First-principles data

compound & symmetry & case & method & remark & result \\
\hline
ordered GeTe0.5Se0.5 & R3m & hole carriers & HSE06 + SOC & - & highest power factor over relaxation time (300 K) 5.5 ×10¹⁰ W/(m K² s); highest power factor over relaxation time (600 K) 13 ×10¹⁰ W/(m K² s); highest power factor over relaxation time (900 K) 24 ×10¹⁰ W/(m K² s) \\
YSc3S6 & P21/m & free carriers (electrons) & r²SCAN + SOC & The undoped crystal's own electrons and holes change the coefficient by 10 μV/K or more up to 10¹⁸ per cm³ at 900 K, and the second set's often at heavier doping and lower temperature too. Those values hang on the gap, and on giving electrons and holes the same relaxation time. r2SCAN usually makes a gap too narrow. HSE06 gives these bands a gap of 1.55 eV & Seebeck coefficient at 900 K (doping 1e+18 per cm³) -563 μV/K; Seebeck coefficient at 900 K (doping 1e+19 per cm³) -422 μV/K; Seebeck coefficient at 900 K (doping 1e+20 per cm³) -228 μV/K; Seebeck coefficient at 900 K (doping 1e+21 per cm³) -63 μV/K \\
YWN3 & P21/m & 300 K & DFT-r2SCAN & - & lattice thermal conductivity 9.2 W/(m K); isotopically pure lattice thermal conductivity 9.2 W/(m K); lattice thermal conductivity in 100 nm grains 5.8 W/(m K); lattice thermal diffusivity 4.7 mm²/s; isochoric heat capacity 1.94 MJ/(m³ K); heat capacity weighted anharmonic linewidth percent of frequency 2.0 \\
TiSn7O16 & Immm & - & DFT-r2SCAN & - & thermal pressure at 300 K (a) 2.1 MPa/K; thermal pressure at 300 K (b) 2.3 MPa/K; thermal pressure at 300 K (c) 3.0 MPa/K \\
CaLaAl3O7 & P21 & - & DFT-r2SCAN & - & highest polar longitudinal frequency 922 cm-1 \\
In2Se3 (indium(III) selenide) & I41md & - & r²SCAN and r²SCAN+rVV10 & - & highest polar longitudinal frequency 255 cm-1 \\
S4I2O15 & P1 & - & r²SCAN+rVV10 and r²SCAN & signs depend on the cell's orientation & piezoelectric strain coefficient (d11) -1.5 pC/N; piezoelectric strain coefficient (d12) -0.6 pC/N; piezoelectric strain coefficient (d13) -0.1 pC/N; piezoelectric strain coefficient (d14) -4.4 pC/N; piezoelectric strain coefficient (d15) 2.0 pC/N; piezoelectric strain coefficient (d16) 5.8 pC/N \\
Sr2MgAu4Al3 & P-4m2 & - & PBEsol + SOC & - & highest phonon energy 36 meV \\